Relaxed structures from a DFT study of Ni(tmeda)(C2H4)Cl adsorbed on Ni(111)

They can include metastable forms and reference structures, such as a clean host or a free molecule. Learned potentials proposed many of the starting structures, and made any amorphous part.

A slab (C8ClH20N2Ni101, net moment 63.9 μB), relaxed in rev-vdW-DF2 with the first 50 atoms held:
132
Lattice="12.3637 0 0 -6.1818 10.7072 0 0 0 25" pbc="T T F"
Ni 0 0 6
Ni 2.473 0 6
Ni 4.946 0 6
Ni 7.418 0 6
Ni 9.891 0 6
Ni -1.236 2.141 6
Ni 1.236 2.141 6
Ni 3.709 2.141 6
Ni 6.182 2.141 6
Ni 8.655 2.141 6
Ni -2.473 4.283 6
Ni 0 4.283 6
Ni 2.473 4.283 6
Ni 4.946 4.283 6
Ni 7.418 4.283 6
Ni -3.709 6.424 6
Ni -1.236 6.424 6
Ni 1.236 6.424 6
Ni 3.709 6.424 6
Ni 6.182 6.424 6
Ni -4.946 8.566 6
Ni -2.473 8.566 6
Ni 0 8.566 6
Ni 2.473 8.566 6
Ni 4.946 8.566 6
Ni 0 1.428 8.019
Ni 2.473 1.428 8.019
Ni 4.946 1.428 8.019
Ni 7.418 1.428 8.019
Ni 9.891 1.428 8.019
Ni -1.236 3.569 8.019
Ni 1.236 3.569 8.019
Ni 3.709 3.569 8.019
Ni 6.182 3.569 8.019
Ni 8.655 3.569 8.019
Ni -2.473 5.71 8.019
Ni 0 5.71 8.019
Ni 2.473 5.71 8.019
Ni 4.946 5.71 8.019
Ni 7.418 5.71 8.019
Ni -3.709 7.852 8.019
Ni -1.236 7.852 8.019
Ni 1.236 7.852 8.019
Ni 3.709 7.852 8.019
Ni 6.182 7.852 8.019
Ni -4.946 9.993 8.019
Ni -2.473 9.993 8.019
Ni 0 9.993 8.019
Ni 2.473 9.993 8.019
Ni 4.946 9.993 8.019
Ni 6.177 0.715 10.027
Ni 8.661 0.71 10.036
Ni 11.13 0.713 10.03
Ni 0.01 2.849 10.037
Ni 4.933 2.844 10.048
Ni 7.414 2.849 10.027
Ni 2.477 2.851 10.032
Ni 9.896 2.854 10.026
Ni 1.235 4.998 10.013
Ni 3.719 5.003 10.021
Ni 6.182 4.994 10.022
Ni 8.655 4.989 10.015
Ni 2.475 7.141 10.023
Ni 7.423 7.135 10.002
Ni -3.708 9.3 10.045
Ni -1.237 9.28 10.017
Ni 1.238 9.28 10.026
Ni 3.719 9.279 10.048
Ni 6.172 9.282 10.029
Ni 1.242 0.712 10.055
Ni 3.688 0.706 10.07
Ni -1.24 5.016 10.063
Ni -2.457 7.131 10.058
Ni -0.02 7.129 10.066
Ni 4.949 7.164 10.058
Ni 7.414 0.007 12.031
Ni 9.872 0.022 12.036
Ni 12.348 0.017 12.024
Ni 6.189 2.143 12.029
Ni 8.648 2.147 12.031
Ni 11.116 2.155 12.015
Ni 0.003 4.297 11.996
Ni 2.479 4.337 11.993
Ni 4.952 4.293 12.024
Ni 7.415 4.273 12.025
Ni 9.875 4.274 12.017
Ni 1.245 6.432 12.007
Ni 3.706 6.425 12.025
Ni 6.19 6.402 12.004
Ni 8.649 6.394 11.984
Ni 7.423 8.513 11.961
Ni -2.462 8.573 11.999
Ni 0.001 8.579 12.012
Ni 2.454 8.565 12.014
Ni -1.211 10.699 12.014
Ni 1.227 2.183 12.07
Ni 3.722 2.157 12.084
Ni 4.939 8.563 12.161
Ni -1.235 6.421 12.315
Ni -3.735 10.685 12.251
C 2.476 1.631 13.676
H 1.614 2.314 13.925
H -2.956 8.094 13.909
H 3.424 2.171 13.968
Ni -5.272 9.62 13.971
C 2.328 0.3 14.303
H 7.166 6.459 14.314
Cl 4.89 9.192 14.342
H 0.345 4.82 14.437
N -1.124 6.34 14.546
H -1.335 4.23 14.617
H 0.843 7.101 14.645
H -0.417 8.349 14.666
H -3.102 5.738 14.793
H -2.931 10.619 14.751
C -0.62 5.003 14.934
C -0.155 7.347 15.034
C -3.028 7.896 15.004
H 1.485 0.319 15.064
C -2.442 6.508 15.222
C 7.094 6.898 15.323
N -4.443 8.12 15.402
H 6.046 7.166 15.502
H -2.421 8.661 15.507
H -0.48 4.949 16.032
H 7.409 6.146 16.071
H -0.125 7.348 16.143
H -2.312 6.29 16.303
C -4.532 8.659 16.773
H -3.953 9.588 16.85
H 6.779 8.876 17.002
H -4.15 7.936 17.519
